Computed values

a bilayer of SnSSe (S-Sn-Se from the bottom) on SnSSe (Se-Sn-S from the bottom) midway between AcB CaB and AcB AbC stacking (atomic planes listed from the bottom, A/B/C for anions and a/b/c for cations) was studied in HSE06-D3(BJ) on r²SCAN+rVV10 geometries (remark: not checked against measurements; sensitive to the layer spacing, which this method didn't relax), where its energy relative to AcB CaB stacking equals 29.13 meV per unit cell.